First-principles data

At the DFT-r2SCAN level, KNa3Au2P2 in Pm shows a nearest neighbours (Au–P) of 2.39 Å, a nearest neighbours (Na–P) of 2.91 Å and a nearest neighbours (K–P) of 3.10 Å.

At the DFT-r2SCAN level, Rb$_{2}$PdF$_{6}$ in Fm$\bar{3}$m shows a distance to the next valence band of 0.00 eV.

At the DFT-r2SCAN level, Fe$_{2}$CoRh$_{9}$ in P4/mmm shows a plasma frequency of 4.29 eV, a rms Fermi velocity of 3.42 ×10⁵ m/s, a resistivity times mean free path of 10.1 ×10⁻¹⁶ Ω m², a lowest plasma frequency of 3.18 eV, a highest plasma frequency of 4.75 eV and a resistivity times mean free path along best axis of 8.35 ×10⁻¹⁶ Ω m².

At the r2SCAN+rVV10 level, Rb$_{2}$MnZr$_{3}$S$_{8}$ in R3m shows a field gradient Vzz (Mn) of 0.73 ×10²¹ V/m², a field gradient's asymmetry (Mn) of 0.02, a quadrupole coupling size (Mn) of 5.86 MHz, a highest NQR line (Mn) of 1.76 MHz, a field gradient Vzz (Zr) of 2.42 ×10²¹ V/m² and a field gradient's asymmetry (Zr) of 0.02.